Calculated properties

monoclinic HfO₂ in P2₁/c, no. 14, yttrium–lithium defect pair (Y_Hf–Liᵢ), charge +1, spin 1/2, about C1 symmetry, nucleus: O with 2 Hf at 2.01 to 2.09 Å and 1 Y at 2.16 Å, 2.9 Å from the atom with the most spin
functional: HSE06
remark: a lower, rearranged state exists
principal ¹⁷O hyperfine value (smallest in size): 0.14 MHz
principal ¹⁷O hyperfine value (middle in size): 0.29 MHz
principal ¹⁷O hyperfine value (largest in size): -12.7 MHz
core-polarization part of the isotropic ¹⁷O hyperfine coupling: 3.47 MHz

B4 ZnO, silver–nitrogen defect pair (AgZn–NO), charge -1, spin 1/2, about C3v symmetry, nucleus: O with 4 Zn at 1.95 to 2.02 Å, 3.08 Å from the atom with the most spin, mean of 3 alike
functional: HSE06
principal ¹⁷O hyperfine value (smallest in size): -7.49 MHz
principal ¹⁷O hyperfine value (middle in size): -7.57 MHz
principal ¹⁷O hyperfine value (largest in size): -16.5 MHz
core-polarization part of the isotropic ¹⁷O hyperfine coupling: 2.22 MHz

hexagonal La₂O₃ in P3̄m1, no. 164, germanium-on-lanthanum substitution (GeLa), charge -2, spin 1/2, about C1 symmetry, nucleus: O with 1 Ge at 1.98 Å and 5 La at 2.61 to 2.97 Å, 1.98 Å from the atom with the most spin
functional: HSE06
remark: this charge is never the stable one
principal ¹⁷O hyperfine value (smallest in size): 1.62 MHz
principal ¹⁷O hyperfine value (middle in size): 1.86 MHz
principal ¹⁷O hyperfine value (largest in size): -19.7 MHz
core-polarization part of the isotropic ¹⁷O hyperfine coupling: 5.23 MHz

rutile TiO2 in P42/mnm, Al on Ti's site next to interstitial H, charge -1, spin 1/2, about C1 symmetry, nucleus: O with 3 Ti at 1.87 to 2.03 Å, 2.03 Å from the atom with the most spin, the higher in isotropic coupling's size of 2 such
functional: HSE06
principal ¹⁷O hyperfine value (smallest in size): 0.61 MHz
principal ¹⁷O hyperfine value (middle in size): 7.66 MHz
principal ¹⁷O hyperfine value (largest in size): 9.23 MHz
core-polarization part of the isotropic ¹⁷O hyperfine coupling: -1.10 MHz

rutile GeO2 in P42/mnm, Al on Ge's site next to Al on Ge's site, charge 0, spin 1, about Cs symmetry, nucleus: O with 1 Al at 1.98 Å and 2 Ge at 1.98 to 2.04 Å, 2.86 Å from the atom with the most spin
functional: HSE06
principal ¹⁷O hyperfine value (smallest in size): 34.4 MHz
principal ¹⁷O hyperfine value (middle in size): 35.7 MHz
principal ¹⁷O hyperfine value (largest in size): -152 MHz
core-polarization part of the isotropic ¹⁷O hyperfine coupling: 53.4 MHz

monoclinic ZrO₂, gold-on-zirconium substitution (AuZr), charge 0, spin 1/2, about C1 symmetry, nucleus: O with 3 Zr at 2.08 to 2.18 Å and 1 O at 2.38 Å, 2.38 Å from the atom with the most spin
functional: HSE06
remark: this charge is never the stable one
principal ¹⁷O hyperfine value (smallest in size): -5.88 MHz
principal ¹⁷O hyperfine value (middle in size): -6.57 MHz
principal ¹⁷O hyperfine value (largest in size): -91.3 MHz
core-polarization part of the isotropic ¹⁷O hyperfine coupling: 24.1 MHz

theta-Al₂O₃, nitrogen–nitrogen defect pair (NO–NO), charge -1, spin 1/2, on the O site with 3 Al at a mean 1.79 Å and the O site with 3 Al at a mean 1.79 Å, about C2h symmetry, nucleus: O with 3 Al at 1.74 to 1.87 Å, 2.94 Å from the atom with the most spin, mean of 4 alike
functional: HSE06
remark: this charge is never the stable one
principal ¹⁷O hyperfine value (smallest in size): 0.56 MHz
principal ¹⁷O hyperfine value (middle in size): 0.88 MHz
principal ¹⁷O hyperfine value (largest in size): 1.05 MHz
core-polarization part of the isotropic ¹⁷O hyperfine coupling: -0.05 MHz

HfZrO₄ in Pc, no. 7, gallium–vacancy defect pair (GaHf–VO), polar orthorhombic phase, Hf and Zr in alternate (001) planes, charge +2, spin 1/2, on the O site with 2 Hf and 1 Zr at a mean 2.11 Å, about C1 symmetry, nucleus: O with 2 Zr at 2.13 to 2.45 Å and 2 Hf at 2.18 to 2.25 Å, 2.79 Å from the atom with the most spin
functional: HSE06
principal ¹⁷O hyperfine value (smallest in size): -0.74 MHz
principal ¹⁷O hyperfine value (middle in size): -0.81 MHz
principal ¹⁷O hyperfine value (largest in size): -17.1 MHz
core-polarization part of the isotropic ¹⁷O hyperfine coupling: 4.40 MHz

sinoite (Si₂N₂O), nickel-on-silicon substitution (NiSi), charge +1, spin 5/2, about C1 symmetry, nucleus: O with 1 Si at 1.61 Å and 1 Ni at 1.75 Å, 1.75 Å from the atom with the most spin
functional: HSE06
principal ¹⁷O hyperfine value (smallest in size): -10.3 MHz
principal ¹⁷O hyperfine value (middle in size): -12.7 MHz
principal ¹⁷O hyperfine value (largest in size): -20.2 MHz
core-polarization part of the isotropic ¹⁷O hyperfine coupling: 7.42 MHz

beta-Ga₂O₃ in C2/m, no. 12, lithium–vacancy defect pair (LiGa–VO), charge +2, spin 1, on the Ga site with 4 O at a mean 1.84 Å and the O site with 3 Ga at a mean 1.91 Å, about Cs symmetry, nucleus: O with 3 Ga at 1.86 to 2.02 Å, 2.5 Å from the atom with the most spin, mean of 2 alike
functional: HSE06
principal ¹⁷O hyperfine value (smallest in size): -5.12 MHz
principal ¹⁷O hyperfine value (middle in size): -5.24 MHz
principal ¹⁷O hyperfine value (largest in size): -45.7 MHz
core-polarization part of the isotropic ¹⁷O hyperfine coupling: 11.5 MHz

α-quartz SiO₂, aluminum–tin defect pair (AlSi–SnSi), charge +1, spin 1, about C1 symmetry, nucleus: O with 1 Si at 1.68 Å and 1 Al at 1.79 Å, 2.76 Å from the atom with the most spin
functional: HSE06
remark: HSE06, which gave the structure, may spread the hole too far
principal ¹⁷O hyperfine value (smallest in size): 33.8 MHz
principal ¹⁷O hyperfine value (middle in size): 34.5 MHz
principal ¹⁷O hyperfine value (largest in size): -133 MHz
core-polarization part of the isotropic ¹⁷O hyperfine coupling: 46.8 MHz

ZrSiO₄ in I4₁/amd, no. 141, phosphorus–vacancy defect pair (PSi–VZr), charge 0, spin 1/2, about C1 symmetry, nucleus: O with 1 Si at 1.63 Å and 2 Zr at 2.13 to 2.33 Å, 2.76 Å from the atom with the most spin
functional: HSE06
remark: this charge is never the stable one
principal ¹⁷O hyperfine value (smallest in size): -0.60 MHz
principal ¹⁷O hyperfine value (middle in size): -0.74 MHz
principal ¹⁷O hyperfine value (largest in size): -17.4 MHz
core-polarization part of the isotropic ¹⁷O hyperfine coupling: 4.36 MHz

MgO in Fm3̄m, no. 225, nitrogen–sodium defect pair (NO–NaMg), charge 0, spin 1, about C2v symmetry, nucleus: O with 5 Mg at 2.02 to 2.12 Å and 1 Na at 2.22 Å, 3.08 Å from the atom with the most spin, mean of 4 alike
functional: HSE06
principal ¹⁷O hyperfine value (smallest in size): 0.65 MHz
principal ¹⁷O hyperfine value (middle in size): 0.67 MHz
principal ¹⁷O hyperfine value (largest in size): -5.99 MHz
core-polarization part of the isotropic ¹⁷O hyperfine coupling: 1.62 MHz

tetragonal rutile SnO₂, tungsten-on-tin substitution (WSn), charge +1, spin 1/2, about D2h symmetry, nucleus: O with 3 Sn at 2.06 Å, 3.61 Å from the atom with the most spin, mean of 4 alike
functional: HSE06
remark: sensitive to the k-mesh
principal ¹⁷O hyperfine value (smallest in size): -0.64 MHz
principal ¹⁷O hyperfine value (middle in size): -1.25 MHz
principal ¹⁷O hyperfine value (largest in size): -1.38 MHz
core-polarization part of the isotropic ¹⁷O hyperfine coupling: 0.02 MHz

wurtzite AlN, oxygen–titanium defect pair (ON–TiAl), charge 0, spin 1, about Cs symmetry, nucleus: O with 3 Al at 1.86 to 1.89 Å and 1 Ti at 2.16 Å, part of the defect, 2.16 Å from the atom with the most spin
functional: HSE06
principal ¹⁷O hyperfine value (smallest in size): -0.58 MHz
principal ¹⁷O hyperfine value (middle in size): -1.33 MHz
principal ¹⁷O hyperfine value (largest in size): 4.18 MHz
core-polarization part of the isotropic ¹⁷O hyperfine coupling: 1.32 MHz

c-In₂O₃, selenium-on-oxygen substitution (SeO), charge +1, spin 1/2, about C1 symmetry, nucleus: O with 4 In at 2.22 to 2.49 Å and 1 Se at 2.36 Å, 2.36 Å from the atom with the most spin
functional: HSE06
remark: this charge is never the stable one
principal ¹⁷O hyperfine value (smallest in size): -55.8 MHz
principal ¹⁷O hyperfine value (middle in size): -56.2 MHz
principal ¹⁷O hyperfine value (largest in size): -229 MHz
core-polarization part of the isotropic ¹⁷O hyperfine coupling: 50.4 MHz